Calculated properties

- hydroxylated α-Al2O3(0001) surface with 15.3 bridging OH groups per nm², band of the Al-O stretch of OH bonded to two Al (mixed with the bend of OH bonded to two Al; 3 modes per cell) at the reacting site after the step O-H* + O-MoF5* → (O)2MoF4* + HF (earlier: MoF6 binds at O-H and loses F as HF), 1.4 nm² per periodic cell: r2SCAN+rVV10 (remark: the product may have lower forms; less sure, as it couples to atoms that were held) share of the named motion in the band 43 %
- Si2N2O in #36, (100) cleavage, sinoite structure, axes c < b < a, cut through an atomic plane whose atoms are shared between the two sides, O-terminated on both: DFT-r2SCAN (remark: this cut was chosen for its relaxed work, and a flat one may break fewer bonds; on a k-mesh that may miss the band edges) theoretical band gap (rigidly separated, far apart) 0.00 eV
- copper (110) (clean starting surface, added hydrogen coverage 1.4 nm⁻²), recoil ejection of CuH from the surface, whole CuH group kicked away from the surface along its normal, ligands shared with neighbours included, 7 Cu-Cu and 2 H-Cu surface bonds, Cu 0.51 Å below the topmost atom, 0.72 nm² slab cell at 0 K, single trajectory, 4.787 eV recoil: r2SCAN molecular dynamics magnetic moment within the CuH's atomic spheres (at 151.06 fs) 0.00 μB, magnetic moment within the CuH's atomic spheres (at 195.06 fs) 0.00 μB
- the reaction SiBrCl* → SiBr* + Cl* on Mo/Si-terminated tetragonal MoSi2(110): harmonic transition-state theory on r2SCAN+rVV10//rev-vdW-DF2 (remark: the same calculation in rev-vdW-DF2 missed its lab check on barriers; the saddle is mainly another motion than the bond's breaking) log10 of the forward rate constant in s⁻¹ (200 °C) 8.2, log10 of the forward rate constant in s⁻¹ (300 °C) 8.9, log10 of the forward rate constant in s⁻¹ (400 °C) 9.5, log10 of the backward rate constant in s⁻¹ (300 °C, per site at unit coverages) 7.3